Computed values

| Crystal | Symmetry | System | Method | Remark | Result |
|---|---|---|---|---|---|
| RuHF₄ on the (0001) surface of ruthenium | - | - | RPBE//rev-vdW-DF2 | the same calculation in rev-vdW-DF2 missed its lab check | formation energy (against Ru(s), HF(g) and H2(g)) 0.91 eV |
| H₂ molecule at an interstitial site in amorphous InGaZnO with an In:Ga:Zn ratio of 2:2:1 | - | mean over sites beside voids, Fermi level at the conduction band minimum, against H2 gas | HSE06 (relaxed in HSE06) | a learned potential made the glass; not checked against measurements | formation energy (charge 0, where H2 stays whole) 0.21 eV |
| fluorine-on-oxygen substitutional defect in InGaZnO₄ (amorphous, low density, 4.75 g/cm³) | - | at an O site originally bonded to Ga at 1.88 Å, In at 2.10 Å, In at 2.22 Å, Zn at 2.47 Å, Fermi level at the conduction band minimum, against ½F2 and ½O2 | HSE | a learned potential made the glass; not checked against measurements; one site in one model; may include the glass's own relaxation | formation energy (charge +1) -0.53 eV; formation energy (charge -1) 0.17 eV |
| interstitial H near the interface of Al2O3 on 4H-SiC(0001) | - | 2.5 Å into the 4H-SiC from interface 1, the Si face, (0001), of 4H-SiC against Al2O3, bonded to 1 C + 1 Si at charge +1, bonded to 3 Si at charge -1, Fermi level at the VBM of 4H-SiC, against H2 molecules | HSE | one site in one model; not checked against measurements | formation energy (charge 0) 2.99 eV; formation energy (charge -1) 4.28 eV |
| N dopant at the O site of amorphous In-Zn-O with cation ratio In:Zn = 1:3 | - | at an O site originally bonded to Zn at 1.93 Å, Zn at 1.96 Å, In at 2.17 Å, Zn at 2.19 Å, Fermi level at the conduction band minimum, against ½N2 and ½O2 | HSE | a learned potential made the glass; not checked against measurements, and a related check on crystals missed; a single hole may be bound too weakly; one site in one model | formation energy (charge 0) 4.49 eV |
| Al(CH3)2Cl2 adsorbed on Al-terminated Al3Ta(110) | - | - | optB88-vdW//rev-vdW-DF2 | the same calculation in rev-vdW-DF2 missed its lab check | formation energy (against Al(s), CH4(g), HCl(g) and H2(g)) -3.17 eV |
| CHF₂ on the (111) surface of rhodium | - | - | rev-vdW-DF2 | this method missed its lab check | formation energy (against HF(g), CH4(g) and H2(g)) 1.75 eV |
| one added water molecule (whole or as two hydroxyls) in amorphous In-Ga-Zn oxide (In:Ga:Zn = 1:3:6) | - | at a site beside a void where it rests at charge 0 as two hydroxyls, with O bonded to Zn at 1.95 Å, Zn at 1.99 Å, Ga at 2.29 Å, and O bonded to Zn at 1.95 Å, Zn at 2.02 Å, Fermi level at the conduction band minimum, against water vapour | HSE | a learned potential made the glass; not checked against measurements, and a related check on crystals missed; without dispersion; one site in one model | formation energy (charge 0) -0.53 eV |
| O-site N dopant in amorphous InGaZnO (In/Ga/Zn = 1/1/2) | - | at an O site originally bonded to Ga at 1.86 Å, Ga at 1.88 Å, Zn at 1.99 Å, Fermi level at the conduction band minimum, against ½N2 and ½O2 | HSE06 (relaxed in HSE06) | a learned potential made the glass; not checked against measurements, and a related check on crystals missed; one site in one model; includes a lasting rearrangement of the glass | formation energy (charge +1) 6.10 eV |
| Cl interstitial in amorphous In-Ga-O (In:Ga = 1:5) | - | at a site where it rests at charge -1 as a chloride ion, with Cl bonded to Ga at 2.27 Å, Ga at 2.60 Å, Fermi level at the conduction band minimum, against ½Cl2 | r²SCAN | a learned potential made the glass; not checked against measurements; one site in one model | formation energy (charge -1) -0.27 eV |
| surface-bound SiH₃SiH₂SiH₂ on silicon-terminated Mo₃Si(110) | - | - | rev-vdW-DF2 | this method missed its lab check; an adsorbate has partly split | formation energy (against SiH4(g) and H2(g)) -1.97 eV |
| NbN | P-6m2 | neutral N vacancy, rich limits set by the pure elements or spontaneous vacancies, ignoring other compounds | PBEsol on r2SCAN geometries | not checked against measurements | formation energy (Nb-rich) 1.97 eV; formation energy (N-rich) 4.64 eV |
| CHOH on the (0001) surface of cobalt | - | - | RPBE//rev-vdW-DF2 | the same calculation in rev-vdW-DF2 missed its lab check; some starts fell apart, so it may be short-lived | formation energy (against CH4(g), H2O(g) and H2(g)) 2.29 eV |
| CH₃C(CH₂)(CH₃)N on the (321) surface of molybdenum | - | - | r2SCAN+rVV10//rev-vdW-DF2 | the same calculation in rev-vdW-DF2 missed its lab check | formation energy (against CH4(g), NH3(g) and H2(g)) 1.11 eV |
| IrCl adsorbed on Ir(111) precovered with 7.8 CO per nm² | - | 1.03 nm² cell | RPBE//rev-vdW-DF2 | the same calculation in rev-vdW-DF2 missed its lab check on clean surfaces; the layer rearranges into a higher form than its reference, and a lower one may exist | formation energy (against Ir(s), HCl(g) and H2(g)) 1.18 eV; change in adsorption energy from the clean surface (positive if weaker) 1.07 eV |
| atomic O adsorbed on Sc/Si-terminated ScSi(010) (axes c < a < b) | - | - | r2SCAN+rVV10//rev-vdW-DF2 | the same calculation in rev-vdW-DF2 missed its lab check; the program warned about an electronic state | formation energy (against H2O(g) and H2(g)) -1.55 eV |
| O-site N dopant in amorphous InGaZnO (In/Ga/Zn = 5/1/6) | - | at an O site originally bonded to Zn at 2.02 Å, In at 2.14 Å, Zn at 2.24 Å, In at 2.36 Å, Fermi level at the conduction band minimum, against ½N2 and ½O2 | HSE | a learned potential made the glass; not checked against measurements, and a related check on crystals missed; one site in one model | formation energy (charge +1) 4.65 eV; formation energy (charge -1) 4.16 eV |
| F on O's site in amorphous Ga-Zn oxide (Ga:Zn = 2:1) | - | at an O site originally bonded to Ga at 1.85 Å, Ga at 2.03 Å, Zn at 2.12 Å, Zn at 2.15 Å, Fermi level at the conduction band minimum, against ½F2 and ½O2 | DD-PBE0 | a learned potential made the glass; not checked against measurements; one site in one model | formation energy (charge +1) 0.05 eV |
| O-site N dopant in amorphous InGaZnO (In/Ga/Zn = 1/2/1) | - | at an O site originally bonded to Zn at 1.99 Å, In at 2.16 Å, Ga at 2.18 Å, In at 2.23 Å, Fermi level at the conduction band minimum, against ½N2 and ½O2 | DD-PBE0 | a learned potential made the glass; not checked against measurements, and a related check on crystals missed; a single hole may be bound too weakly; one site in one model | formation energy (charge 0) 4.54 eV |
| adsorbed Ta(NH₃)I₅ on ε-TaN(101̄1) (N termination) | - | - | RPBE//rev-vdW-DF2 | the same calculation in rev-vdW-DF2 missed its lab check; some starts fell apart, so it may be short-lived | formation energy (against Ta(s), HI(g), NH3(g) and H2(g)) -5.40 eV |
| O-site N dopant in amorphous InGaZnO (In/Ga/Zn = 4/1/1) | - | at an O site originally bonded to In at 2.08 Å, In at 2.12 Å, In at 2.13 Å, Fermi level at the conduction band minimum, against ½N2 and ½O2 | r²SCAN | a learned potential made the glass; not checked against measurements, and a related check on crystals missed; one site in one model; in a larger cell the conduction band may take its electrons | formation energy (charge -1) 4.98 eV |
| O vacancy in the vicinity of the a-InGa₃Zn₂O₈/a-HfO₂ interface | - | 4.0 Å into the amorphous InGa3Zn2O8 from interface 2, at a site bonded to 1 Ga + 3 In, Fermi level at the VBM of amorphous InGa3Zn2O8, against O2 molecules | HSE | one site in one model; includes a wider rearrangement of the stack; not converged with the cell's size; not checked against measurements | formation energy (charge 0) 2.58 eV |
| interstitial F in a non-crystalline In-Ga-Zn mixed oxide (In:Ga:Zn = 1:3:2 by moles of metal) | - | at a site where it rests at charge -1 as a fluoride ion, with F bonded to Ga at 2.01 Å, Zn at 2.10 Å, Fermi level at the conduction band minimum, against ½F2 | HSE | a learned potential made the glass; not checked against measurements; one site in one model | formation energy (charge -1) -3.09 eV |
| F on O's site in amorphous In-Ga-Zn oxide (In:Ga:Zn = 3:1:2) | - | at an O site originally bonded to In at 2.03 Å, In at 2.05 Å, In at 2.08 Å, Fermi level at the conduction band minimum, against ½F2 and ½O2 | r²SCAN | a learned potential made the glass; not checked against measurements; one site in one model | formation energy (charge +1) -1.11 eV |
| cyclo[CH(O)CH₂CHCHCHCH₂CH₂CH]* on Cu(111) | - | - | optB88-vdW//rev-vdW-DF2 | the same calculation in rev-vdW-DF2 missed its lab check | formation energy (against H2O(g), CH4(g) and H2(g)) 8.78 eV |
| surface-bound SiF₂CH₃ on silicon-terminated TaSi₂(101̄2) | - | - | optB88-vdW//rev-vdW-DF2 | the same calculation in rev-vdW-DF2 missed its lab check | formation energy (against CH4(g), SiH4(g), HF(g) and H2(g)) -3.09 eV |
| CHNH on Co/Si-terminated CoSi(100) | - | - | optB88-vdW//rev-vdW-DF2 | the same calculation in rev-vdW-DF2 missed its lab check | formation energy (against CH4(g), NH3(g) and H2(g)) 1.13 eV |
| C2H5 adsorbed on Al-terminated θ-CuAl2(001) precovered with 4.1 C2H5 per nm² | - | 1.46 nm² cell | RPBE//rev-vdW-DF2 | the same calculation in rev-vdW-DF2 missed its lab check on clean surfaces; the surface itself rearranges | formation energy (against CH4(g) and H2(g)) 1.83 eV; change in adsorption energy from the clean surface (positive if weaker) 0.47 eV |
| CH₂CHCH on Si-terminated tetragonal WSi₂(112) | - | - | RPBE//rev-vdW-DF2 | the same calculation in rev-vdW-DF2 missed its lab check | formation energy (against CH4(g) and H2(g)) 3.30 eV |
| Ti(cyclo[CCHCHCHCH])(N(CH3)2)3 adsorbed on Si-terminated TiSi(210) (axes b < c < a) | - | - | r2SCAN+rVV10//rev-vdW-DF2 | the same calculation in rev-vdW-DF2 missed its lab check | formation energy (against Ti(s), CH4(g), NH3(g) and H2(g)) 8.57 eV |
| N dopant at the O site of amorphous In-Ga-O with cation ratio In:Ga = 1:2 | - | at an O site originally bonded to Ga at 1.84 Å, In at 2.11 Å, In at 2.19 Å, Fermi level at the conduction band minimum, against ½N2 and ½O2 | HSE | a learned potential made the glass; not checked against measurements, and a related check on crystals missed; one site in one model; includes a lasting rearrangement of the glass | formation energy (charge +1) 5.33 eV |
| CH₃CH(CH₃)O on the (110) surface of tungsten | - | - | RPBE//rev-vdW-DF2 | the same calculation in rev-vdW-DF2 missed its lab check | formation energy (against CH4(g), H2O(g) and H2(g)) 1.77 eV |